Computed values

| formula | space group | system | theory | surface energy [J/m2] |
|---|---|---|---|---|
| Ca5Pb3(10-11) slab | P63/mcm | 13.0 Å film | r2SCAN | 0.6 |
| Ir8In | I4/mmm | (100) surface, 8.2 Å film | r2SCAN | 2.9 |